DFT results

formula  case  method  d$_{NN}$(Zn–Ga) at q = +1 [Å]  d$_{NN}$(Zn–Ga) at q = 0 [Å]
zinc-blende GaSb  $\mathrm{Zn_{i}}$ center  DD-RSH-CAM  2.73  2.70